crystal & space group & theory & density of electronic states g(E) within roughly 0.2 eV on either side of the Fermi level [states/eV per atom] \\
\hline
Ni1 Rh1 Sb2 Ti2 & R3m & HSE06 & 0.484 \\